Computed values

Formula, Space group, Case, experiment, Theory, Remark, Result
SnCdO₃, "R32, rhombohedral", +0.75% [1-100] uniaxial strain, -, PET-MAD-S 1.6+D3(BJ) (machine-learned potential), -, strain energy per atom 0.294 meV/atom; uniaxial normal stress (compression negative) 1.026 GPa
PtSnS₂Se₂, "C2/m, monoclinic", -, -, revTPSS, -, hole conductivity effective mass (directional harmonic mean) 0.404 m_0
CuMgCaO₃, "Imm2, orthorhombic", under 12 GPa, -, MACE-MPA-0 (machine-learned potential), -, V/N 11 Å^3/atom
Mn₂K₄O₅, "P2₁/c, monoclinic", -, -, PBE+U, -, a 6.473 Å; b 6.194 Å; cell length c 10.06 Å; angle β between the conventional lattice vectors a and c 104.1 °
Li2TaNbO6, C2, +2% biaxial strain in the (100) plane, -, SevenNet-0 (machine-learned potential), -, V/N 13 Å^3/atom
AlB3P4, P-43m, +1.5% uniaxial strain along [111], -, GFN1-xTB (tight binding), -, V/N 14 Å^3/atom
TiZrHfO₆, "P3m1, trigonal", -, -, MACE-MPA-0 (machine-learned potential), without LO-TO splitting, highest optical phonon frequency at Γ 632 1/cm
SnC7, P-43m, -, -, r2SCAN meta-GGA, -, lowest optical phonon frequency at Γ (imaginary shown as negative) 314.0 1/cm
Li₃As, "P6₃/mmc, hexagonal", -, -, DFT-LDA, -, G_VRH 33.67 GPa; polycrystalline Young's modulus (Hill) 78.72 GPa; elastic stiffness constant C11 99.27 GPa; elastic stiffness constant C12 21.76 GPa; elastic stiffness constant C13 3.38 GPa
anatase-type ZrO₂, -, -, ZrO2 (phase not stated): band gap = 5.8 eV, GW (G₀W₀@PBE), -, calculated band-gap energy 5.7 eV
ZrSn2S6, C2/m, -, -, rev-vdW-DF2, -, V/N 23 Å^3/atom
SbFeO2S, Pmm2, -, -, rev-vdW-DF2, -, V/N 15 Å^3/atom
Hg₃S₂Se, "Imm2, orthorhombic", -, -, Stillinger-Weber (force field), -, G_VRH 22.23 GPa; polycrystalline Young's modulus (Hill) 59.60 GPa; Voigt-Reuss-Hill Poisson ratio ν_VRH 0.341; longitudinal sound speed in the polycrystalline material 3.411 km/s; transverse wave speed cT in a polycrystalline solid 1.677 km/s; Debye temperature ΘD from the average sound velocity 189.1 K
AuNiO2, P63/mmc, +3% uniaxial strain along [1-100], -, DFT-LDA, -, calculated band-gap energy 0.0 eV
MoWSe₂Te₂, "P3m1, trigonal", -, -, PBE+D3(BJ), -, E_f -0.4 eV atom⁻¹
InKTe₂, "I4/mcm, tetragonal", "+4.5% biaxial strain in (110), no Poisson relaxation", -, HSE06@PBE, -, calculated band-gap energy 1.7 eV